Simulation summary

| crystal | space group | case | method | remark | calculated band gap [eV] | experiment |
|---|---|---|---|---|---|---|
| NbRu | Pm-3m | at the lattice parameters of HfRu | LDA | - | 0.00 | - |
| WSnS4 | P-3m1 | - | optB86b-vdW | - | 0.00 | - |
| hexagonal Ge2Sb2Te5 | P-3m1 | - | HSE06@PBE | - | 0.48 | optical gap = 0.5 eV (hexagonal) |
| Au3Zn3Ga2 | Amm2 | on the lattice of Cd3Zn3Ga2 | PBEsol | - | 0.00 | - |
| ordered Sn0.5Si0.5O2 | P-6m2 | - | GW (G0W0 from PBE) | - | 5.89 | - |
| ordered Hf0.5Zr0.5Se2 | P-3m1 | +1% isotropic strain within the (0001) plane | LDA | doubtful: the gap is so narrow that the bands may be crossed or inverted | 0.06 | - |
| α-GeS | - | +2% isotropic strain within the (100) plane | PBE0 | - | 2.75 | unstrained GeS (orthorhombic, Pnma): band gap = 1.8 eV |
| ordered Si2.5Ge0.5C2 | R3m | external pressure of 12 GPa | GFN1-xTB (tight binding) | doubtful: it relaxed to a cell whose proportions differ from the given one's by over 8% | 0.00 | - |